DFT results

Compound; Symmetry; Case; Method; Remark; Result; observed
MnFeF5; Immm; -; r2SCAN+U; -; "theoretical density 3.58 g/cm3; E_hull (compound itself excluded from the hull) 33 meV atom⁻¹"; -
(112)-oriented TlAgS2 surface; I-4m2; -; DFT-r2SCAN; -; E_vac − E_VBM 4.6 eV; -
KAl2SbO6; C2/m; -; DFT-r2SCAN; -; average volume per atom 14 Å^3/atom; -
orthorhombic osmium diboride; -; -; DFT-r2SCAN; -; "shear modulus G 180.1 GPa; Young modulus 456 GPa"; Young's modulus 410 GPa
Na4MnO4; P-421c; -; r2SCAN+U; -; "maximum local magnetic moment 2.43 Bohr magnetons; saturation magnetic polarisation J_s 0.00 T; FM stabilisation energy against the most favourable competing order -2 meV per magnetic atom"; -
CaIn2O2; P21/c; -; DFT-r2SCAN; -; average volume per atom 18 Å^3/atom; -
FeMoSi2N4F2; Cm; -; r2SCAN+rVV10; the magnetic order is undecided; "maximum local magnetic moment 3.47 Bohr magnetons; saturation magnetic polarisation J_s 0.00 T; FM stabilisation energy against the most favourable competing order -1 meV per magnetic atom"; -
BaV2O2F8; P-1; -; DFT-HSE06; -; formation energy from the elements -3.2 eV per atom; -
ScMgNi5; R3m; -; DFT-r2SCAN; -; average volume per atom 13 Å^3/atom; -
MnWO4(SeO3); P21/c; -; HSE06+D3; the magnetic order is undecided; "maximum local magnetic moment 2.53 Bohr magnetons; saturation magnetic polarisation J_s 0.30 T"; -
Bi2RuO6; Cm; -; r2SCAN+rVV10; -; "maximum local magnetic moment 0.70 Bohr magnetons; saturation magnetic polarisation J_s 0.00 T; FM stabilisation energy against the most favourable competing order -105.2 meV per magnetic atom"; -
Mg5Mn3O8; R-3m; -; r2SCAN+U; -; theoretical smallest direct gap 2.87 eV; -
TiSn3Sb5; Pmmm; -; r2SCAN+rVV10; -; magnetic moment 0.0 Bohr magnetons per atom; -
AgMn4AsTe3; Pmm2; -; r2SCAN+rVV10; -; compression modulus 29 GPa; -
PdAgGa2; C2/m; -; PET-MAD, harmonic, on a structure that the potential relaxed and DFT didn't; -; "MLIP-predicted lowest ω_opt(Γ) (< 0 if imaginary) 14 cm^-1; highest Γ-point phonon frequency without LO-TO splitting (machine-learning potential) 225 cm^-1; lowest phonon frequency at cell-doubling wavevectors from a machine-learning potential (negative if imaginary) 7 cm^-1; frequency of the most unstable phonon mode with a machine-learned interatomic potential (negative, or 0 if all modes are stable) 0 cm^-1; maximum phonon frequency (machine-learning potential) 232 cm^-1; mean phonon frequency ⟨ω⟩ (MLIP) 121 cm^-1"; -
YbZnCl5; P-1; -; DFT-r2SCAN; -; "maximum local magnetic moment 0.86 Bohr magnetons; saturation magnetic polarisation J_s 0.00 T; FM stabilisation energy against the most favourable competing order -2.2 meV per magnetic atom"; -
bismuth antimonide; C2/m; start: HSE06; G0W0 from HSE06 with spin-orbit coupling; -; "energy margin of the class assignment at the G0W0 level 0.54 eV; E_inv (G0W0, negative for inverted bands) -0.54 eV; persistent inversion energy in the single-shot GW approximation -0.54 eV"; -
ScAl3O6; Pca21; -; DFT-r2SCAN; -; average volume per atom 10 Å^3/atom; -
CuZn2O3; P2/m; -; DFT-r2SCAN; -; average volume per atom 11 Å^3/atom; -
Co3Ni3Cu; P2/m; -; DFT-r2SCAN; the magnetic order is undecided; magnetic moment 1.1 Bohr magnetons per atom; -
CdCo2S3; Cc; -; DFT-r2SCAN; -; average volume per atom 20 Å^3/atom; -
(20-21)-oriented TiMnGe surface; P-62m; -; DFT-r2SCAN; -; specific surface energy 1.8 J/m2; -
LaCo9Si4; I4/mcm; -; DFT-r2SCAN; -; "E(lowest collinear) − E(spin spiral) 0.0 meV per magnetic atom; spin-spiral turn angle between the closest neighbors that turn, measured from collinear alignment 0.00 °; spin-spiral rotation angle per unit length 0 ° per nm"; -
Ba2Cu5O10; P2/m; -; DFT-r2SCAN; -; "theoretical density 4.70 g/cm3; E_hull (compound itself excluded from the hull) 90 meV atom⁻¹; E_coh per atom 4.25 eV per atom; Fermi-level density of states 0.27 per eV per atom"; -
Co11Ni2Pd3; Pm-3m; -; DFT-r2SCAN; -; magnetic moment 1.5 Bohr magnetons per atom; -
Fe3RuAl8; P42/mnm; -; DFT-PBEsol; -; "theoretical density 5.24 g/cm3; E_hull (compound itself excluded from the hull) 17 meV atom⁻¹; Fermi-level density of states 0.10 per eV per atom"; -
KCo2Ge2; I4/mmm; -; DFT-r2SCAN; -; compression modulus 17 GPa; -
BaNi2HfO6; Cm; -; r2SCAN+U; -; "maximum local magnetic moment 1.67 Bohr magnetons; saturation magnetic polarisation J_s 0.00 T; FM stabilisation energy against the most favourable competing order -46 meV per magnetic atom"; -
MgCoC; P3m1; -; DFT-r2SCAN; -; formation energy from the elements 0.1 eV per atom; -
TaVWCrAgAl; P4/nmm; -; DFT-r2SCAN; -; "maximum local magnetic moment 2.12 Bohr magnetons; saturation magnetic polarisation J_s 0.00 T; Fermi-level spin polarization magnitude 0.00 %; FM stabilisation energy against the most favourable competing order -143 meV per magnetic atom"; -
Pt4Au5P; Amm2; -; DFT-r2SCAN; -; formation energy from the elements -0.1 eV per atom; -
O1-CoO2; P-3m1; u: 12.0, double counting: following, kelvin: 600; PBEsol+DMFT at 600 K with U = 12 eV; -; magnetic-ion contribution to the states at the poorer edge of the DMFT gap (0 if there is no gap or a wide band sets it) 0.00 %; -